Compound & Space group & Functional & Remark & Computed E$_g$ [eV] \\
\hline
TiMgCu$_2$O$_4$ & C2/c, #15 & DFT-HSE06 & - & 2.74 \\
Si$_4$O$_7$Te & P$\bar{6}$2c, #190 & DFT-HSE06 & - & 3.78 \\
AlCo$_3$Si$_5$ & Imm2, #44 & DFT-r2SCAN & - & 0.00 \\
Ba2CdSbP & Cmc21 & DFT-HSE06 & - & 0.85 \\
Mg4UON4 & I4/m & DFT-r2SCAN & - & 1.72 \\
ZrPbBa$_3$S$_6$ & R$\bar{3}$c, #167 & DFT-HSE06 & - & 2.17 \\
W$_2$PtMgY$_2$O$_{12}$ & P2$_1$, #4 & DFT-r2SCAN & - & 1.69 \\
BiCu$_2$Ni$_4$Mo & I$\bar{4}$m2, #119 & DFT-r2SCAN & - & 0.00 \\
TiScCu$_2$SrNaS$_6$ & P2$_1$, #4 & DFT-HSE06 & - & 1.12 \\
NbAl$_6$AgBa$_{16}$Sb$_8$S$_{40}$ & Cm, #8 & HSEsol & - & 1.71 \\
LiBS2 & I-42d & DFT-HSE06 & - & 3.36 \\
SnErTe & P4/nmm, #129 & DFT-r2SCAN & 4f levels left out & 0.00 \\